Compound	Symmetry	System	Theory	Remark	Result
NiSi (nickel monosilicide)	No. 62	(100) cleavage, MnP-type cell with c > a > b, cleaved at a 0.73 Å layer spacing, leaving Si atoms topmost on each face	r2SCAN+rVV10 on r2SCAN geometries	not checked against measurements	unrelaxed work of separation (both surfaces combined) 5.46 J/m^2; ideal cleavage strength (rigid separation, estimated at the opening where the r2SCAN stress peaks) 36.5 GPa
VN (vanadium mononitride)	No. 225	(110) cleavage, cleavage across an interplanar gap of 1.45 Å, exposing V and N atoms on each side	r2SCAN+rVV10 on r2SCAN geometries	not checked against measurements; a lower magnetic state may have been missed; in r2SCAN the structure is unstable, or nearly so, even before it's strained; r2SCAN probably overstates the clean faces' magnetism	unrelaxed work of separation (both surfaces combined) 6.52 J/m^2
TiC (titanium monocarbide)	No. 225	(211) cleavage, cleavage through an atomic plane whose atoms are split between the two surfaces, C-terminated on one side and Ti-terminated on the other	PBEsol on rescaled r2SCAN geometries	not checked against measurements; this cut was chosen for its relaxed work, and a flat one may break fewer bonds	unrelaxed work of separation (both surfaces combined) 10.50 J/m^2; ideal cleavage strength (rigid separation, estimated at the opening where the r2SCAN stress peaks) 64.0 GPa